DFT results

* zinc-blende GaP (F-43m), O on P's site next to Zn on Ga's site, charge -1, spin 1/2, about Cs symmetry, nucleus: Zn with 1 O at 2.12 Å and 3 P at 2.38 to 2.40 Å, part of the defect, 3.61 Å from the atom with the most spin: hybrid DFT (HSE06) (remark: this charge is never the stable one; rough, as it's sensitive to the k-mesh; the isotropic part lacks core polarization) ⁶⁷Zn HFC tensor eigenvalue of least magnitude 1.17 MHz, intermediate-magnitude principal value of the ⁶⁷Zn hyperfine tensor 1.41 MHz, ⁶⁷Zn HFC tensor eigenvalue of greatest magnitude 3.67 MHz
* 2H-aluminium nitride, Zn atom occupying an Al lattice site adjacent to a Ge atom occupying an Al lattice site, charge -1, spin 1/2, about C1 symmetry, nucleus: Zn with 4 N at 2.01 to 2.06 Å, part of the defect, 3.24 Å from the atom with the most spin: hybrid DFT (HSE06) (remark: this charge is never the stable one; the isotropic part lacks core polarization) ⁶⁷Zn HFC tensor eigenvalue of least magnitude 0.12 MHz, intermediate-magnitude principal value of the ⁶⁷Zn hyperfine tensor 0.18 MHz, ⁶⁷Zn HFC tensor eigenvalue of greatest magnitude 0.34 MHz
* monoclinic indium gallium zinc oxide (InGaZnO4) (No. 10), Au atom occupying a Ga lattice site, Ga and Zn ordered in rows, charge -1, spin 1/2, about Cs symmetry, nucleus: Zn with 5 O at 1.99 to 2.12 Å, 3.13 Å from the atom with the most spin, mean of 2 alike: hybrid DFT (HSE06) (remark: the isotropic part lacks core polarization) ⁶⁷Zn HFC tensor eigenvalue of least magnitude -3.97 MHz, intermediate-magnitude principal value of the ⁶⁷Zn hyperfine tensor -4.15 MHz, ⁶⁷Zn HFC tensor eigenvalue of greatest magnitude -4.20 MHz
* anatase TiO2 (I41/amd), Zn on Ti's site, charge -1, spin 1/2, about C2v symmetry, nucleus: Zn with 6 O at 2.01 to 2.21 Å, part of the defect, 2.21 Å from the atom with the most spin: hybrid DFT (HSE06) (remark: this charge is never the stable one; the isotropic part lacks core polarization) ⁶⁷Zn HFC tensor eigenvalue of least magnitude -5.31 MHz, intermediate-magnitude principal value of the ⁶⁷Zn hyperfine tensor -5.32 MHz, ⁶⁷Zn HFC tensor eigenvalue of greatest magnitude -6.97 MHz
* β-gallium sesquioxide (No. 12), Zn atom occupying a Ga lattice site adjacent to a Mg atom occupying a Ga lattice site, charge 0, spin 1, on the Ga site with 4 O at a mean 1.84 Å and the Ga site with 6 O at a mean 2.00 Å, about C1 symmetry, nucleus: Zn with 4 O at 1.86 to 2.01 Å, part of the defect, 1.98 Å from the atom with the most spin: hybrid DFT (HSE06) (remark: the ground state is unsure; the isotropic part lacks core polarization) ⁶⁷Zn HFC tensor eigenvalue of least magnitude -12.1 MHz, intermediate-magnitude principal value of the ⁶⁷Zn hyperfine tensor -13.9 MHz, ⁶⁷Zn HFC tensor eigenvalue of greatest magnitude -14.6 MHz